Computed values

## slab model of the orthorhombic Pca21 Hf0.5Zr0.5O2 (001) surface (free-standing, 6 cation layers), polar axis ∥ c, Hf–Zr alternating planes, 1×2 cell, 2(OH⁻ on +P face + H⁺ on −P face), 2 Sc on Hf and 1 V_O per 53 Å² cell, dopants at the +P surface, in its outermost cation layer
LDA on r2SCAN+rVV10 geometries results
remark: not checked against measurements; includes a lasting rearrangement of the host
solution energy of Sc taking up bixbyite Sc2O3 and giving off monoclinic HfO2: 0.112 eV per Sc

## slab model of the monoclinic ZrO2 (-111) surface (P21/c, free-standing, 6 cation layers), clean surfaces, 2 Sc substituting for Zr and 1 O vacancy per 44 Å² cell, dopants in the subsurface (second) cation layer
PBEsol on r2SCAN+rVV10 geometries results
remark: not checked against measurements; includes a move of the O vacancy to the surface
solution energy of Sc taking up bixbyite Sc2O3 and giving off monoclinic ZrO2: 0.419 eV per Sc
change in the vacuum level difference across the slab relative to the undoped slab (surface closer to the dopants minus surface farther away): -0.58 eV

## 6-cation-layer free-standing (10-10) slab of hexagonal wurtzite GaN (P63mc), 1 Sc_Ga in a bare 2×1 cell of 33 Å², dopants in the first subsurface cation layer
one-shot HSE06 on r2SCAN+rVV10 orbitals and geometries results
remark: not checked against measurements
solution energy (taking up rock-salt ScN and giving off wurtzite GaN): 0.977 eV per Sc